First-principles data

bare (111)-oriented copper surface, Cl atom (bonded to P; one of 3 alike) of intact adsorbed PCl3, surface coverage 1.14 nm⁻² by r2SCAN on r2SCAN+rVV10 geometries (remark: at best metastable, as a reacted form is lower) => Bader charge on Cl in the ground state -0.52 e, Q_Bader of Cl (final state, incl. core-hole charge) 0.02 e, Bader electrons gained by the adsorbate upon core-hole creation (overestimates the charge transfer) 0.74
IrAl(110) slab with one Ta atom substituted at the Ir site 4.4 Å below its Al/Ir-terminated surface by BEEF-vdW on rescaled rev-vdW-DF2 geometries (remark: the same calculation in rev-vdW-DF2 missed its lab check on pure metals) => substitutional energy of Ta at the Ir site (μ_Ta and μ_Ir from the pure solids) 2.91 eV
diamond cubic Si in Fd-3m, S on Si's site next to Sn on Si's site, net spin 1 μB at charge +1 and 0 μB at charge 0 by DD-r2SCAN (remark: such barriers missed their lab check, and real ones can be far lower) => Marcus barrier height for electron trapping at the defect with charge +1 0.65 eV
4H-SiC in P63mc, W on C's site, on the 2b site with 4 Si neighbours at a mean 1.88 Å by DD-RSH-CAM => most positive stable charge state 3 e, lowest stable net charge -1 e
AlN:Gd (8.33 cat%), layered hexagonal structure with the layers fixed flat, 0% biaxial strain relative to the wurtzite phase's (0001) plane, one Al44Gd4N48 SQS cell by r2SCAN+rVV10 (remark: the same calculation in HSE06 missed its lab check; 4f levels left out) => calculated band gap (counting any defect levels) 2.9 eV
adlayer of CoCp on Co/Si-terminated CoSi2(110), 1.21 nm² surface supercell by rev-vdW-DF2 (remark: not checked against measurements; the program warned about an electronic state) => ΔEf per adsorbate at 4.9 nm^-2 vs. Co(s), CH4(g), H2(g), mean 5.66 eV
monoclinic InGaZnO4 (indium gallium zinc oxide) in #10, Al-vacancy pair (Al_Zn–v_O), ordered cation arrangement, O site bonded to 3 In and 1 Zn at 2.12 Å on average, net magnetization 0 μB (q = +3), 1 μB (q = +2) by HISS (remark: one charge is never the lowest (negative U); the pair isn't bound at some charges; from an extrapolated curve; such values missed their lab check) => Franck–Condon shift dFC in charge state +2, from the geometry of charge state +3 0.89 eV, Huang–Rhys factor in charge state +2, starting from the geometry of charge state +3 32
clean (-111) face of HfO2 in the monoclinic phase, intact adsorbed SF6, surface coverage 0.76 nm⁻² by r2SCAN on r2SCAN+rVV10 geometries => ΔVL on adsorption with respect to the adsorbate-free substrate -0.34 eV
otherwise bare Si0.75Ge0.25(001)-2×1 surface, biaxially strained by −1.0% to match the in-plane lattice of Si, reaction H* + H* → H2(g) (recombinative desorption) at neighbouring atoms of two dimers in one row (Si-H and Ge-H), surface cell area 2.36 nm² by transition-state theory on RPBE//r2SCAN+rVV10 (remark: r2SCAN+rVV10 missed its lab check on barriers; one random arrangement of the alloy) => common logarithm of the reaction rate constant over the barrier (s⁻¹) at T = 400 °C 3.0, common logarithm of the reaction rate constant over the barrier (s⁻¹) at T = 600 °C 5.4, common logarithm of the reaction rate constant over the barrier (s⁻¹) at T = 800 °C 6.8, common logarithm of the reaction rate constant over the barrier (s⁻¹) at T = 1000 °C 7.9
the gas-phase dissociation YCl3(CO) → YCl3 + CO by PBE0-D3(BJ)//ωB97X-D3(BJ) (remark: not checked against measurements) => bond cleavage energy at 0 K 0.62 eV
non-crystalline In–Ga–Zn oxide with [In]:[Ga]:[Zn] = 1:3:2, O atom (bonded to 1 In, 1 Ga and 1 Zn; 3.80 Å from the defect) at an O vacancy holding one H (charge +1; as H on metal; the missing O was bonded to 2 Ga and 1 Zn; nearest metals Ga at 1.7 Å, Zn at 1.9 Å, Ga at 2.1 Å, Ga at 2.9 Å and In at 3.5 Å) by HSE06 on r2SCAN geometries (remark: such values missed their lab check; a learned potential made the glass) => ¹⁷O quadrupolar coupling constant C_Q 4.54 MHz
SiO2, recoiling O atom, α-quartz structure, bonded to 2 Si, 180-atom cell at 0 K, kicked along [-0.37 -0.63 1 -0.83], 23° from pointing at a bonded neighbour, on a line that passes 0.6 Å from the Si atom 1.5 Å ahead, one trajectory after a recoil of 35.7 eV by PBEsol on r2SCAN geometries (remark: not checked against measurements) => stored defect energy after relaxation 4.96 eV
SiMe2Cl2 adsorbed on hydroxylated monoclinic ZrO2(-111), with 4.5 bridging OH per nm², coverage 0.75 per nm², reacted: split into SiC2H6Cl (on O) and Cl (on Zr), 1 Si-Cl bond opened by RPBE-D3//r2SCAN+rVV10 (remark: not checked against measurements; other products may be lower) => reactive adsorption energy from the gas (negative if exothermic) -1.81 eV
protolytic elimination of HBr from NbBr5 + HCOOH to form Nb(HCOO)Br4 in the gas phase by CCSD(T)//ωB97X-D3(BJ) (remark: the same calculation in ωB97M-V missed its lab check on transition metals' reaction enthalpies) => heat of reaction ΔH at 298 K -16.0 kJ mol⁻¹
SnO2:Zr (P42/mnm, 2.08% of Sn sites, [Zr] = 5.7×10²⁰ cm⁻³), periodic dopants in charge state q = 0, undoped lattice parameters from r2SCAN, w/o SOC by TASK on r2SCAN geometries (remark: the same calculation in HSE06 missed its lab check) => calculated doped-minus-undoped band gap difference using the host-like band edges 0.094 eV
water-induced Ge–Ge bond scission in the GeF3-GeH3 cluster model of germanium in aqueous solution, microsolvated by 3 additional waters, in pure water, associative channel, not the lowest located by ωB97M-V/C-PCM//B3LYP-D4 (remark: this method missed its lab check; ωB97M-V's barriers for Ge and SiGe are far above those from measured etch rates) => largest free energy barrier at 25 °C measured from the reactants or any preceding minimum 198.2 kJ mol⁻¹